Simulation summary

monoclinic HfO2 (space group P21/c), Lu on Hf's site next to Zr on Hf's site, charge -1, atom: Lu with 7 O at 2.15 to 2.33 Å, part of the defect by PBEsol ΔSCF on r2SCAN geometries (remark: such values missed their lab check, which had only other elements) => ΔEB(Lu 4d) relative to Lu_Hf (q = -1) 0.03 eV